crystal & space group & method & electron effective mass [m_e] \\
\hline
PdPt₃SiSn₃Ti₄ & #160 & AM05 & 1.40 \\